When ordered Hf0.25Ti0.75Ge (Pmmm) ([100], [010] shear strain component = +1.12%) is calculated with r2SCAN, the mean distance to the nearest neighbour is 2.632 Å, the shortest distance from Ti to its first shell of neighbours is 2.598 Å and the longest distance from Ti to its first shell of neighbours is 3.072 Å.
When In2Zn5 (R-3m) (on the lattice of In2Si5) is calculated with PBEsol, the mean distance to the nearest neighbour is 2.662 Å and the mean distance from the Zn site to its first shell of neighbours is 2.762 Å.
When LaTiNi2Ge2 (P-3m1) (+3% biaxial strain in (0001), no Poisson relaxation) is calculated with r2SCAN, the mean distance to the nearest neighbour is 2.630 Å, the shortest distance from Ge to its first shell of neighbours is 2.471 Å and the longest distance from Ge to its first shell of neighbours is 2.838 Å.
We ran PBEsol on LaAlP2O6 (R-3m) (on the lattice of LaAlB2O6) and found that its mean distance to the nearest neighbour is 1.722 Å and its mean distance from the P site to its 3 nearest neighbours is 1.574 Å.